DFT results

We ran HSE on In8P3As5 in Pm (Pm order with 50% unlike pairs) (remark: doubtful: it includes the strain energy of another functional's geometry) and found that its energy relative to the Pm order with 46% unlike pairs is -1.524 meV/atom.